HSE06 gives NaHCl$_{2}$ (Pnnm) (uniaxial ε_[010] = +4.5%, ε$_{⊥}$ = 0) a mean electron effective mass of 0.43 m_e.
MACE-MPA-0 (machine-learned potential) gives Ti5Al11 (P4mm) (+1.2% uniaxial strain along [110]) a volume of 15.8 Å³/atom.
PBEsol gives MgZn$_{3}$Hg$_{2}$Te$_{6}$ (C2) (ε$_{biax}$ = -0.8% in the (001) plane) a volume of 30.7 Å³/atom.
HSE06 gives Au5Al (P4/mmm) (+1.6% biaxial strain in the (001) plane) (remark: doubtful: it relaxed to a cell whose proportions differ from the given one's by over 8%) a calculated band gap of 0.00 eV.
r2SCAN gives Co$_{2}$Pt$_{2}$Ni$_{3}$ (R$\bar{3}$m) (ε_[1$\bar{1}$00] = -2.4%, uniaxial) a calculated band gap of 0.00 eV.
LDA gives TaMoIrRh (Pmmm) (same cell size and shape as WMoIrRh) a density of states within about 0.2 eV of the Fermi level of 0.755 states/eV per atom.
HSE06 gives ZnSbSe$_{2}$I (C2/m) a calculated smallest direct gap of 2.084 eV.
PET-OMat-S (machine-learned potential) gives UGe$_{2}$ (Cmmm) (ε$_{biax}$ = +3% in the (100) plane) an energy relative to the unstrained cell of 14.56 meV/atom and a mean in-plane stress, positive in tension of 3.747 GPa.
PBEsol gives Ti$_{5}$NbCu$_{6}$ (Immm) (same cell size and shape as Ti$_{5}$NbIr$_{6}$) a density of states within about 0.4 eV of the Fermi level of 1.099 states/eV per atom.
r2SCAN gives InAl4BAs6 (Cm) (on the lattice of InAl4BP6) a calculated smallest direct gap of 0.569 eV.
vdW-DF2 predicts that Co$_{5}$CuAl$_{4}$ (P4/mmm) (pressure: 10 GPa) has a density of states within about 0.2 eV of the Fermi level of 0.617 states/eV per atom and a largest spin moment on one atom of 0.001 μB.
r2SCAN gives NaErTe$_{2}$ (R$\bar{3}$m) an elastic constant C44 of 18.48 GPa, a largest spin moment on one atom of 2.943 μB, a Poisson's ratio (Hill average) of 0.240, a longitudinal speed of sound in a polycrystal of 3.154 km/s, a transverse speed of sound in a polycrystal of 1.845 km/s and an elastic Debye temperature of 193.2 K.